First-principles data

Q: What does DFT (r2SCAN) give for behierite (TaBO4)?
A: The average Ta Bader charge is 3.09 e, the average B Bader charge is 2.45 e and the average O Bader charge is -1.39 e.

Task: estimate the DFT (r2SCAN) result for La4B3C4 (P2/m).
Answer: average La Bader charge 1.68 e, average B Bader charge 0.82 e and average C Bader charge -2.30 e